Calculated properties

Compound, Space group, Case, Method, Remark, Result
YCu4Al2, I4/mmm, "(101) surface, 11.9 Å film", r2SCAN+SOC, -, density of states N(E) averaged over approximately EF ± 0.2 eV 0.317 states/eV per atom
AuInSn (110), "F4̄3m, #216", 11.7 Å thick film, DFT-LDA, -, density of states N(E) averaged over approximately EF ± 0.2 eV 0.442 states/eV per atom
Nb₂PtS₈Sn, "Pm, #6", "free-standing 2D crystal, layer count 2", DFT-LDA, -, density of states N(E) averaged over approximately EF ± 0.2 eV 0.343 states/eV per atom
WPt5Cu4, P4/mmm, "(110) surface, 7.8 Å film", r2SCAN meta-GGA, -, density of states N(E) averaged over approximately EF ± 0.2 eV 0.597 states/eV per atom
Co₂SnZr₂ (110), "Cmmm, #65", 14.9 Å thick film, r2SCAN+rVV10, -, density of states N(E) averaged over approximately EF ± 0.2 eV 0.864 states/eV per atom
CoMgRuSi (110), "F4̄3m, #216", 10.3 Å thick film, r2SCAN meta-GGA, -, density of states N(E) averaged over approximately EF ± 0.2 eV 0.637 states/eV per atom
C49 Ge₂Hf (110), -, 14.7 Å thick film, DFT (PBEsol), -, density of states N(E) averaged over approximately EF ± 0.2 eV 0.335 states/eV per atom
PtSn₂ (100), "P2₁/c, #14", 12.1 Å thick film, r2SCAN meta-GGA, -, density of states N(E) averaged over approximately EF ± 0.2 eV 0.464 states/eV per atom
FeMnSn₄ (100), "I422, #97", 12.9 Å thick film, DFT-LDA, -, density of states N(E) averaged over approximately EF ± 0.2 eV 0.772 states/eV per atom; spin polarisation of the electronic states near the Fermi level -37.64 %; maximum site-projected spin moment 2.907 μB
Al₈Mo₂Nb, -, "film, in (100) orientation,, ~14 Å thick, indexed on the ordered crystal's axes", DFT (PBEsol), -, density of states N(E) averaged over approximately EF ± 0.2 eV 0.430 states/eV per atom
FePtCu, Imm2, "(110) surface, 8.6 Å film", HISS, -, density of states N(E) averaged over approximately EF ± 0.2 eV 0.264 states/eV per atom; spin polarisation of the electronic states near the Fermi level -3.37 %; maximum site-projected spin moment 3.562 μB
AuHf₂Ni₂ (100), "P4/mbm, #127", 3.5 Å thick film, DFT-LDA, -, density of states N(E) averaged over approximately EF ± 0.2 eV 0.875 states/eV per atom
CoAg2Cu2, I4/mmm, "(001) surface, 9.0 Å film", r2SCAN meta-GGA, -, density of states N(E) averaged over approximately EF ± 0.2 eV 0.370 states/eV per atom; spin polarisation of the electronic states near the Fermi level -24.15 %; maximum site-projected spin moment 1.927 μB
CoGeNiZn (110), "F4̄3m, #216", 6.0 Å thick film, r2SCAN meta-GGA, doubtful, density of states N(E) averaged over approximately EF ± 0.2 eV 0.522 states/eV per atom; spin polarisation of the electronic states near the Fermi level -16.62 %
Mn4CuAl5, P4/mmm, "(110) surface, 7.8 Å film", DFT (PBEsol), -, density of states N(E) averaged over approximately EF ± 0.2 eV 0.638 states/eV per atom; spin polarisation of the electronic states near the Fermi level -0.90 %; maximum site-projected spin moment 2.745 μB
B₂Nb₂Ti (100), "P4/mbm, #127", 12.2 Å thick film, DFT (PBEsol), -, density of states N(E) averaged over approximately EF ± 0.2 eV 0.833 states/eV per atom
FeIr₂Ni₈ (110), "C2/m, #12", 10.3 Å thick film, HISS, -, density of states N(E) averaged over approximately EF ± 0.2 eV 0.219 states/eV per atom; spin polarisation of the electronic states near the Fermi level 3.53 %; maximum site-projected spin moment 3.364 μB
Ir₂RhSc₄ (0001), "R3̄m, #166", 14.6 Å thick film, r2SCAN meta-GGA, -, density of states N(E) averaged over approximately EF ± 0.2 eV 0.555 states/eV per atom
Cu₂Pt₃W, "P4/mmm, #123", -, r2SCAN-L, -, density of states N(E) averaged over approximately EF ± 0.2 eV 0.571 states/eV per atom
Ag₄CoSc₅ (110), "P4/mmm, #123", 6.9 Å thick film, r2SCAN meta-GGA, -, density of states N(E) averaged over approximately EF ± 0.2 eV 0.871 states/eV per atom; maximum site-projected spin moment 1.370 μB
AlY₂ (010), "Pnma, #62", 10.1 Å thick film, BEEF-vdW, -, density of states N(E) averaged over approximately EF ± 0.2 eV 1.157 states/eV per atom
Au₂Ga₂Sb (0001), "P6₃/mmc, #194", 19.2 Å thick film, HISS+SOC, doubtful, density of states N(E) averaged over approximately EF ± 0.2 eV 0.226 states/eV per atom
HfN₂Ti (010), "Pmmn, #59", 6.6 Å thick film, DFT (PBEsol), -, density of states N(E) averaged over approximately EF ± 0.2 eV 0.375 states/eV per atom
TiSi2-type Ge₂Ti (010), -, 10.7 Å thick film, DFT-LDA, -, density of states N(E) averaged over approximately EF ± 0.2 eV 0.526 states/eV per atom